| Crystal | System | Theory | Remark | Result |
|---|---|---|---|---|
| gaseous PbOF⁺ | singlet, cation of: fluorooxolead | ωB97M-V//ωB97X-D3(BJ) | a ground state's spin is unsure | electronic energy of the triplet relative to the singlet 0.05 eV |
| a-HfO2 with an areal fluorine density of 6.7×10¹⁴ cm⁻² | reaction Hf* + F* + SiI4(g) → HfI* + SiFI3(g) at a top Hf atom (originally bonded to 5 F and 1 O), cell area 1.19 nm² | r2SCAN+rVV10 | not checked against measurements; one patch of a glass that a learned potential made; the surface is metastable, as it has a lower form | reaction energy of the ligand's uptake -0.28 eV |
| bare NiSi(010), in the setting Pnma, whose b is the shortest axis | C atom (bonded to H and 2 C; one of 2 alike) of intact adsorbed MgCp2, coverage 0.89 per nm² | r2SCAN on r2SCAN+rVV10 geometries | the thin slab distorts; the surface is metastable, as it has a lower form; partly dissociated, with a bond stretched by over 18%; at best metastable, as a reacted form is lower | Bader charge of C (ground state) -0.16 e; Bader charge of C (with the core hole, counting its charge) -1.29 e; adsorbate's gain of Bader electrons with the core hole (which overstates the charge transfer) 0.71; range of the initial-state C 1s shifts over the like atoms (highest less lowest) 0.11 eV |
| gas-phase dissociative electron attachment e⁻ + InCl2(NMe2) → InCl2⁻ + NMe2 | - | ωB97M-V//ωB97X-D3(BJ) | not checked against measurements | thermochemical threshold energy at 0 K -0.94 eV |
| a-In-Ga-Zn-O (In:Ga:Zn = 4:1:1) containing an O_i defect | averaged over sites | HSE06 hybrid DFT | a learned potential made the glass; not checked against measurements, and a related check on crystals missed; the RPA puts such levels lower in energy | transition level below conduction band (0/-2) 0.71 eV |
| InGaZnO4 with an amorphous structure | O atom (of a hydroxyl; neighbours Ga at 1.93 Å (which has 4 O), Ga at 1.95 Å (5 O); H at 0.978 Å; 0.98 Å from the defect) at interstitial H (charge +1; as a hydroxyl; nearest metals Ga at 2.4 Å, Ga at 2.5 Å, Zn at 2.7 Å, Ga at 3.0 Å and Ga at 3.1 Å) | r2SCAN meta-GGA | not checked against measurements; a learned potential made the glass; without the cell's charged background, about 0.2 eV higher per unit of positive charge; with the core hole its sign may differ | initial-state O 1s binding-energy shift (relative to its element's mean in the defect-free film) 1.47 eV; initial-state O 1s binding-energy shift (relative to the same atom without the defect) 1.74 eV |
| a shorted capacitor of tetragonal (P4mm) BaTiO3 (001) between SrO-ended SrRuO3(001) electrodes | 17 cation planes thick, ending in TiO2, at -2.2% biaxial strain, cubic perovskite SrRuO3 strained to fit the film, abrupt single-domain model | HSE06 band edges on the r2SCAN+rVV10 line-up | this method missed its lab check; sensitive to spin; a band edge is near the Fermi level in r2SCAN+rVV10, so carriers may spill into the film | electron barrier (interface that the polarization points away from) 1.80 eV; electron barrier (interface that the polarization points toward) 0.52 eV; hole barrier (interface that the polarization points away from) 1.60 eV; hole barrier (interface that the polarization points toward) 2.88 eV |
| Al-terminated Al3Ti(110) surface with one Al atom at 5.4 Å depth replaced by O | O shifts off the site during geometry optimization | rev-vdW-DF2 | - | height of O above the clean surface's top atoms -3.85 Å; displacement of O from the lattice site 2.13 Å; distance from O to the nearest Al 1.90 Å; distance from O to the nearest Ti 1.93 Å; Bader charge of O -1.74 e; largest displacement of a host atom 0.19 Å |
| eighth transition state in the aqueous cleavage of the Si-N bond of Si(NHSiH3)F2-NHSiH3 (a cluster model of silicon nitride) by water (helped by H3PO4) | 3 further explicit waters, etchant at 1 mol/L, associative path; at this point: Si-N breaks | B3LYP-D4/C-PCM | - | Si-N distance (bond to the leaving group) 2.494 Å; magnitude of the imaginary frequency 125 cm-1 |
| gas-phase reaction Al(N(CH3)2)2(acac) → Al(N(CH3)2)2 + acac | acac: acetylacetonate | CCSD(T)//PBE0-D3(BJ) | not checked against measurements | reaction enthalpy at 298 K 558.8 kJ/mol |
| gaseous ZrF2(NMe2)2 | name: bis(dimethylamido)difluorozirconium | r2SCAN-D4//ωB97X-D3(BJ) | not checked against measurements; the ion is at best metastable | anion vertical detachment energy 1.14 eV |
| otherwise H-covered 4H-SiC(0001) | reaction C2H4(g) → C2H4* (addition to dangling bonds; one C atom bonds to the bare site) at a bare Si atom, H bonded to a neighbouring Si, A = 0.98 nm² per cell | r2SCAN+rVV10 | not checked against measurements | adsorption energy before reaction (negative if bound) -0.19 eV; reaction energy (from the separated reactants to the product) -1.06 eV |